DFT results

Crystal	Symmetry	experiment	Theory	Result
ScAuSi	P-6m2	-	r²SCAN, from the Fermi surface	average plasma frequency 1.47 eV
Zr2AlC MAX phase	-	density 5.3 g/cm³ (theoretical density from lattice parameters)	DFT (PBE)	theoretical density 5.28 g cm⁻³; energy above the convex hull of competing phases 16 meV per atom; E_coh per atom 6.60 eV per atom; density of states at the Fermi energy 0.31 per eV per atom
Sc2TiPt3	Immm	-	DFT (PBEsol)	theoretical density 11.63 g cm⁻³; density of states at the Fermi energy 0.49 per eV per atom
NaTl-type LiZn	Fd-3m, cubic	-	DFT (r2SCAN)	line resistivity at 8 nm linewidth and 300 K (square cross-section, r2SCAN) 17.5 μΩ-cm
monoclinic Hg3O	C2/c, monoclinic	-	rev-vdW-DF2	theoretical density 10.37 g cm⁻³; energy above the convex hull of competing phases 55 meV per atom
RbAgNb2O6	R3m	-	DFT (r2SCAN)	theoretical density 6.03 g cm⁻³; energy above the convex hull of competing phases 44 meV per atom; E_coh per atom 5.72 eV per atom
triclinic Na6O2(O2)	P-1, triclinic	-	r²SCAN+rVV10	net magnetization 0.00 Bohr magnetons per atom
orthorhombic TlCuZrSe3	Cmcm, orthorhombic	-	hybrid DFT (HSE06)	calculated smallest direct gap 1.09 eV; calculated E_g^SOC 0.99 eV
tetragonal CuTl2Se	P4/nmm, tetragonal	-	DFT (r2SCAN)	net magnetization 0.00 Bohr magnetons per atom
orthorhombic K2SnO2	P212121, orthorhombic	-	r²SCAN+rVV10 with independent particles and HSE06's gap, where absorption reaches 1 per μm	photon energy at α = 1 × 10⁴ cm⁻¹ 3.20 eV
tetragonal Sc3IF8	I4mm, tetragonal	-	r²SCAN, of the electrons alone, at long wavelengths	refractive index (RI) 1.646; Δn 0.003
monoclinic NbSe2IBr	Cm, monoclinic	-	r²SCAN+rVV10	m_e* 1.36 m_0